Simulation summary

According to r2SCAN, the cesium potassium fluoride Cs2KF3 (#71) has a minimum potassium–fluorine bond distance d_min of 2.71 angstrom and a minimum cesium–fluorine bond distance d_min of 2.91 angstrom.
At the HSE06 level, AgCuAsO4 (#82) shows a calculated band-gap energy of 2.79 eV.
According to r2SCAN, the europium magnesium ruthenium hydride EuMgRuH6 (#216) has an electron effective mass m* of 0.71 m₀.
At the r2SCAN+SOC level, C9H17CoN6 (#2) shows a valence-band spin splitting of 0.00 meV, a spin-splitting coefficient αVB of 0.00 eV Å, a conduction band spin-splitting energy of 0.00 meV and a conduction-band spin-splitting coefficient α of 0.00 eV Å.
According to r2SCAN+rVV10, tetrafluorophosphorane (#14) has an avg. Bader vol. (P) of 3.4 Å^3, an avg. Bader vol. (H) of 7.3 Å^3 and an avg. Bader vol. (F) of 14.9 Å^3.
At the r2SCAN level, Zr4CuGa (I422) shows a calculated band-gap energy of 0.00 eV.
According to r2SCAN, Au2GeSb (#59) has an average imaginary part of the interband relative permittivity (800–2500 nm) of 42.
At the r2SCAN level, intermetallic CaPt2Al5 (#71) shows a DOS(EF) (with SOC) of 0.29 per eV per atom and an atomization energy per atom with SOC of 4.65 eV atom⁻¹.